First-principles data

| Compound | Space group | Method | Result |
|---|---|---|---|
| AgGe4Ir3La2 | P-4m2, tetragonal | r2SCAN | width of the energy range where the principal components of Re ε differ in sign 0.00 eV; avg. Im ε_inter for λ from 800 to 2500 nm 44 |
| Sc2GaAl | Pmma | r2SCAN | partial DOS of Sc 3d states at E_F per eV and Sc atom 0.57; partial DOS of Ga 4s states at E_F per eV and Ga atom 0.036; partial DOS of Ga 4p states at E_F per eV and Ga atom 0.12; partial DOS of Al 3p states at E_F per eV and Al atom 0.10 |
| MgIr8 | I4/mmm | r2SCAN | DOS(E_F) (with SOC) 0.74 per eV per atom; atomisation energy per atom including spin-orbit effects 5.92 eV atom⁻¹ |
| GaInSi2Sr3 | Imm2, orthorhombic | r2SCAN | imaginary part of the dielectric constant due to interband transitions at 0.5 eV 6.2; imaginary part of the dielectric constant due to interband transitions at 0.75 eV 7.8; imaginary part of the dielectric constant due to interband transitions at 1 eV 11; imaginary part of the dielectric constant due to interband transitions at 1.25 eV 9.8; imaginary part of the dielectric constant due to interband transitions at 1.5 eV 10; imaginary part of the dielectric constant due to interband transitions at 2 eV 11 |
| C20H25NO4 | P1, triclinic | r2SCAN+rVV10 | electron effective mass m_n* (density of states) 5.8 m_e; effective density of states in the conduction band at 300 K 3.5e+20 per cm³; energy difference between the first and second conduction bands 1.10 eV; hole eff. mass 2.1 m_e; density of states effective mass of holes 3.7 m_e; effective density of states at the valence band edge at 300 K 1.8e+20 per cm³ |
| Ba3MgNp2O9 | C2, monoclinic | r2SCAN+U | magnetic moment 0.00 μB per atom |
| GaLa2Pt4Sn3 | P-4m2, tetragonal | r2SCAN | unscreened Drude plasma energy 4.17 eV; lowest principal unscreened plasma frequency 2.33 eV; lowest-energy plasmon 12.96 eV; quasi-static Q_LSPR (−ε_1/ε_2) at 633 nm 0.18; solar absorptance of an opaque sample 42 %; visible light transmission (VLT) through a 10 nm film 35 % |
| CeK2Se4Sr | P2/m, monoclinic | r2SCAN+rVV10 | occupied Se 4p band center relative to the valence band maximum -1.17 eV |
| As2Ba2Zn | Ibam, orthorhombic | GW (G0W0 from r2SCAN) | calculated bandgap 1.37 eV |
| GaO3Pu | Pnma, orthorhombic | r2SCAN+U | calculated lowest direct bandgap 1.37 eV; bandgap calculated with spin–orbit coupling (SOC) 1.32 eV |
| PtRh3Te8 | C2/m, monoclinic | r2SCAN+rVV10 | reflectance at a wavelength of 450 nm 57 %; reflectance at a wavelength of 550 nm 56 %; reflectance at a wavelength of 633 nm 57 %; reflectance at a wavelength of 650 nm 57 % |
| Ag2In2Te3S | C2 | r2SCAN+rVV10 | V_zz(S) -6.70 ×10²¹ V/m²; η_Q(S) 0.79; S quadrupolar coupling constant C_Q (absolute value) 11.2 MHz; position of the highest-frequency peak in the sulfur NQR spectrum 6.18 MHz |
| AgBaF6Pd | P1, triclinic | r2SCAN | elastic constant C45 1.4 GPa; elastic constant C46 1.7 GPa; elastic constant C56 0.3 GPa |
| Er3Na4PrS8 | R-3m, rhombohedral | r2SCAN | volume 22.8 A^3/atom |
| Ga2MoRh3 | P4/mmm, tetragonal | r2SCAN | calculated bandgap 0.00 eV |
| Ni2Pd4Cu3 | C2/m | r2SCAN | magnetic polarization J 0.20 T; spin polarization at E_F -52 % |
| Eu2CuO4 | I4/mmm | r2SCAN | linear pressure coefficient of E_g -11.9 meV/GPa; calculated bandgap volume deformation potential α_V 1.73 eV; calculated rate of change of the minimum vertical gap with the natural logarithm of volume 1.98 eV; logarithmic volume derivative of the magnetic moment 0.08; bulk modulus −V(∂P/∂V) 145 GPa |
| D03 Fe3Co | Fm-3m | r2SCAN | DOS(E_F) 0.32 per eV per atom |
| Au3CuTe2 | R-3m, rhombohedral | r2SCAN+rVV10 | valence-band hole effective mass within the ab plane 0.61 m_e; hole eff. mass (c direction) 1.1 m_e |
| Fe3Ir | P2/m | r2SCAN + SOC | magnetic anisotropy energy density 2.05 MJ/m³; MCA energy 0.22 meV per magnetic atom; anisotropy field B_a 2.4 T; magnetic hardness parameter κ 0.74; upper limit of the energy product 941 kJ/m³; total spin magnetisation (μ₀M_spin) 2.17 T |
| δ-S3Tm2 | P21/m, monoclinic | r2SCAN | electron effective mass m_n* (density of states) 0.69 m_e; effective density of states in the conduction band at 300 K 1.4e+19 per cm³; energy difference between the first and second conduction bands 0.11 eV; hole eff. mass 1.1 m_e; density of states effective mass of holes 1.1 m_e; effective density of states at the valence band edge at 300 K 2.8e+19 per cm³ |
| PoTi | P63/mmc, hexagonal | r2SCAN | partial DOS of Ti 3d states at E_F per eV and Ti atom 1.23; partial DOS of Po 6p states at E_F per eV and Po atom 0.11 |
| AlAs2CsRb2 | Ibam, orthorhombic | r2SCAN + SOC | energy separation of the spin-split valence bands 0.00 meV; spin-splitting coefficient α_VB 0.00 eV Å; conduction band spin-splitting energy 0.00 meV; linear spin-splitting coefficient of the conduction band 0.00 eV Å |
| CaLaSi2Zn2 | P-3m1, trigonal | r2SCAN | spectral position of the reflectivity minimum 460 nm; dip reflectivity R_dip 40 % |
| Mg7Au2In | I4/mmm | r2SCAN | reflectance at a wavelength of 450 nm 75 %; reflectance at a wavelength of 550 nm 69 %; reflectance at a wavelength of 633 nm 70 %; reflectance at a wavelength of 650 nm 68 % |
| Ga3MnRh4 | R-3m, rhombohedral | r2SCAN | DOS(E_F) 0.17 per eV per atom |
| DyNaNiO6W | P21, monoclinic | r2SCAN+U | oxygen 2p occupation number per atom 5.0; occupied O 2p band center relative to the valence band maximum -2.55 eV |
| MnSe8Ti4 | F-43m, cubic | r2SCAN | average atomic basin volume of manganese from Bader analysis 14.7 Å^3; average atomic basin volume of titanium from Bader analysis 10.1 Å^3; average atomic basin volume of selenium from Bader analysis 30.1 Å^3 |
| Cu10MgO26P6 | P-1, triclinic | r2SCAN+U | magnetic moment 0.00 μB per atom |
| AsPdTi | P-62m, hexagonal | r2SCAN | shortest Pd–As distance 2.46 Å; shortest Ti–As distance 2.69 Å |
| PdRhTe3 | Cmc21 | HSE06 | calculated bandgap 0.00 eV |
| O5PuU | C2/c, monoclinic | r2SCAN+U | volume 16.1 A^3/atom |